An In atom (bonded to 6 O at 2.12 to 2.26 Å) in amorphous In-Zn-O with In:Zn = 1:2 (defect-free, quenched sample 4) was studied in r2SCAN with semicore states (remark: such values missed their lab check, which had only other elements; a learned potential made the glass), where its QCC C_Q for In-115 equals -187 MHz.
Within HSE06 on r2SCAN geometries, an In atom (bonded to 4 O; to 5 O without the defect; 2.42 Å from the defect) at an O vacancy holding two H (charge +2; as one H on metal and a hydroxyl; the missing O was bonded to 2 In and 1 Ga; nearest metals Ga at 1.8 Å, In at 2.3 Å, In at 2.4 Å, Zn at 3.4 Å and Zn at 3.7 Å) in amorphous In-Ga-Zn-O (In:Ga:Zn = 5:1:6) (remark: such values missed their lab check, which had only other elements; a learned potential made the glass) is found to have a QCC C_Q for In-115 of -293 MHz.
An In atom (bonded to 5 O at 2.03 to 2.23 Å) in amorphous In-Ga-O with In:Ga = 3:1 (defect-free, quenched sample 5) was studied in r2SCAN with semicore states (remark: such values missed their lab check, which had only other elements; a learned potential made the glass; the sign means little, as η is near 1), where its QCC C_Q for In-115 equals -276 MHz.
An In atom (bonded to 5 O; 3.21 Å from the defect) at interstitial H (charge -1; as H on metal; nearest metals Zn at 1.6 Å, In at 2.4 Å, Ga at 2.9 Å, In at 3.0 Å and In at 3.0 Å) in amorphous In-Ga-Zn-O (In:Ga:Zn = 4:1:1) was studied in HSE06 on r2SCAN geometries (remark: such values missed their lab check, which had only other elements; a learned potential made the glass; usually not the lowest form at this charge), where its QCC C_Q for In-115 equals -232 MHz.
An In atom (bonded to 6 O at 2.14 to 2.25 Å) in amorphous In-Ga-Zn oxide (In:Ga:Zn = 2:1:3) (defect-free, quenched sample 5) was studied in r2SCAN with semicore states (remark: such values missed their lab check, which had only other elements; a learned potential made the glass), where its QCC C_Q for In-115 equals 131 MHz.
Within r2SCAN meta-GGA, an In atom (with a share of the trapped electrons; neighbours O at 2.17, 2.23, 2.31 and 2.34 Å; nearest metal Ga at 2.76 Å; 1.94 Å from the defect) at an O vacancy holding one H (charge -1; as H on metal; the missing O was bonded to 1 In and 2 Ga; nearest metals Ga at 1.7 Å, Ga at 1.9 Å, In at 1.9 Å, In at 3.2 Å and In at 3.3 Å) in amorphous In-Ga-O with In:Ga = 2:1 (remark: such values missed their lab check, which had only other elements; a learned potential made the glass; it may ionize in a larger cell; metals trap two of the electrons, and in HSE06 such forms are almost never as stable as charge +1; the sign means little, as η is near 1) is found to have a QCC C_Q for In-115 of -216 MHz and an asymmetry ηQ of the quadrupole coupling tensor of 0.97.
An In atom (bonded to 5 O; 3.66 Å from the defect) at two interstitial H from a split H2 (charge 0; as one H on metal and a hydroxyl; the metals nearest to either H are Zn at 1.6 Å, Zn at 1.7 Å, In at 2.6 Å, Zn at 2.6 Å and In at 2.6 Å) in amorphous In-Zn-O with In:Zn = 2:1 was studied in LAK on r2SCAN geometries (remark: such values missed their lab check, which had only other elements; a learned potential made the glass), where its QCC C_Q for In-115 equals -180 MHz.
An In atom (bonded to 4 O and 1 H; to 5 O without the defect; 1.87 Å from the defect) at interstitial H (charge -1; as H on metal; nearest metals Zn at 1.7 Å, In at 1.9 Å, Zn at 2.7 Å, Zn at 2.8 Å and Zn at 3.0 Å) in amorphous In-Zn-O with In:Zn = 1:5 was studied in LAK on r2SCAN geometries (remark: such values missed their lab check, which had only other elements; a learned potential made the glass; usually not the lowest form at this charge; includes a lasting rearrangement of the glass), where its QCC C_Q for In-115 equals 225 MHz.